Calculated properties

We ran r²SCAN on Mo migration by the vacancy mechanism in RhAl (Pm-3m) (on Rh's site, paired with a vacancy of Rh) and found that its molybdenum Bader net charge in the minimum-energy state is -2.09 e, its Mo magnetic moment in the lowest-energy configuration is 0 μ_B, its defect relaxation volume in the ground state is -0.7 Å^3, its nearest molybdenum-aluminum separation in the lowest-energy state is 2.57 angstrom and its nearest molybdenum-rhodium separation in the lowest-energy state is 3.02 angstrom.

We ran r2SCAN on r2SCAN+rVV10 geometries on a surface Mo atom (bonded to H and 10 Mo, and to Al of the adsorbate; 0.1 Å above the adsorbate-free surface's top heavy atom; one of 3 alike) beside reacted AlH3(NMe3) (split into C3H11AlN (on Mo) and H (on Mo)) on adsorbate-free Mo (110) facet (at a coverage of 0.89/nm²) (remark: other products may be lower) and found that its Mo Bader charge (ground state) is -0.02 e, its Mo Bader charge (core-hole state, incl. hole charge) is -0.51 e and its highest minus lowest initial-state Mo 3d5/2 core-level shift (CLS) among like atoms is 0.09 eV.

We ran r2SCAN on r2SCAN+rVV10 geometries on a Mo atom (in Cl3MoO; bonded to O and 3 Cl, and to 3 Rh of the surface) of the adsorbed product of the step MoOCl4 → MoOCl3* + Cl* on adsorbate-free Rh (111) facet (at a coverage of 1.01/nm²) (remark: the product may have lower forms) and found that its Mo Bader charge (ground state) is 1.81 e, its Mo Bader charge (core-hole state, incl. hole charge) is 1.39 e and its ΔN<sub>Bader</sub> of the adsorbate (core-hole state minus ground state, overestimates charge transfer) is 1.19.